Calculations on Al1 Co10 Mo1 (R-3, no. 148) with SevenNet-l3i5 (machine-learned potential) (remark: without LO-TO splitting) yield a highest optical phonon frequency at Γ of 343 cm-1.